Computed values

Experimentally, ZrGeTe (P4/nmm) has a density of 7.51 g/cm³ (tetragonal, directly measured, not X-ray). r2SCAN gives ZrGeTe (P4/nmm) a mass per unit volume of 6.76 g/cm³, a cohesion energy of 4.84 eV per atom and a Fermi-level density of states of 0.216 per eV per atom.
r2SCAN+rVV10 gives IrBa3C (Pmmm) a mass per unit volume of 5.34 g/cm³, a cohesion energy of 4.54 eV per atom and a Fermi-level density of states of 0.60 per eV per atom.
PBE gives Sr2Pt2Zn (Immm) a mass per unit volume of 8.75 g/cm³, a cohesion energy of 3.86 eV per atom and a Fermi-level density of states of 0.45 per eV per atom.
r2SCAN+rVV10 predicts that TaAs (I41md) has a mass per unit volume of 12.35 g/cm³, a decomposition energy (negative if stable) of -65 meV per atom, a cohesion energy of 6.32 eV per atom and a Fermi-level density of states of 0.04 per eV per atom.
optB86b-vdW predicts that LiKO (Cmce) has a mass per unit volume of 2.35 g/cm³ and a decomposition energy (negative if stable) of 5 meV per atom.
r2SCAN+rVV10 gives HgBiO2Cl (Cmcm) a mass per unit volume of 8.81 g/cm³, a decomposition energy (negative if stable) of 95 meV per atom and a cohesion energy of 3.05 eV per atom.
r2SCAN gives LiSiBO4 (C222_1) a mass per unit volume of 2.78 g/cm³ and a cohesion energy of 6.13 eV per atom.
r2SCAN+U gives FeMnSr2O6 (P4/mmm) a mass per unit volume of 5.59 g/cm³, a decomposition energy (negative if stable) of 26 meV per atom and a Fermi-level density of states of 0.26 per eV per atom.
optB88-vdW predicts that HfTe2 (P6_3mc) has a mass per unit volume of 7.61 g/cm³ and a Fermi-level density of states of 0.26 per eV per atom.
r2SCAN gives PdMgLi (Cmmm) (NSP calculation) a mass per unit volume of 4.81 g/cm³, a cohesion energy of 2.94 eV per atom and a Fermi-level density of states of 0.302 per eV per atom.
r2SCAN gives AlTi5Ge2 (Cmcm) a mass per unit volume of 5.23 g/cm³, a decomposition energy (negative if stable) of 16 meV per atom, a cohesion energy of 4.95 eV per atom and a Fermi-level density of states of 0.60 per eV per atom.
r2SCAN gives CuZrSi2 (P4/nmm) a mass per unit volume of 5.66 g/cm³, a decomposition energy (negative if stable) of 24 meV per atom, a cohesion energy of 5.26 eV per atom and a Fermi-level density of states of 0.36 per eV per atom.